DFT results

Q: What does DFT-PBEsol give for a Ga atom occupying a vanadium lattice site (Ga_{V}) in A15 V3Pd (1 in 24)?
A: The DOS within ~0.4 eV of E_F is 1.220 states/eV per atom.